DFT (LDA) run on YVGe (P4/nmm), (100) surface, 7.7 Å film finished: net magnetic moment = 0.00 μB per atom
DFT-PBEsol run on CoNi3Cu3 (R3m, No. 160), Ag atom occupying a Cu lattice site (Ag(Cu)) (next to 9 Cu and 3 Ni), x_Ag = 16.7% finished: density of states within about 0.4 eV of the Fermi level = 1.007 states/eV per atom, spin polarisation near the Fermi level = -54.35 %, net spin moment of the cell = 6.497 μB, largest spin moment on one atom = 1.663 μB
DFT-PBEsol run on ordered Mg0.5Zn0.5Se (Cm, No. 8), neutral Se vacancy defect (v(Se)) (next to 4 Zn), 32-atom supercell under +0.8% (10-10) biaxial strain ({211} of the parent cubic lattice) finished: theoretical widest gap near the Fermi level = 1.349 eV, theoretical gap between filled and empty levels = 1.349 eV
GAM run on Pd5Ni (R32, No. 155) finished: theoretical band gap = 0.00 eV
r²SCAN+rVV10+SOC run on BaMnAl3 (Pm-3m, No. 221), K atom occupying a Ba lattice site (K(Ba)), sublattice concentration 1/8 finished: density of states within about 0.4 eV of the Fermi level = 0.397 states/eV per atom
DFT-HSE06 run on MgZr2N3 (Pnma), Cu substituting for Mg, 1 in 8 finished: density of states within about 0.4 eV of the Fermi level = 0.136 states/eV per atom
WC run on La5CoIn (P4/mmm, No. 123) finished: density of states within about 0.4 eV of the Fermi level = 1.208 states/eV per atom
PET-OMat-S (machine-learned potential) run on ordered V2In0.5Ga0.5C (P-6m2, No. 187) finished: bulk modulus = 152 GPa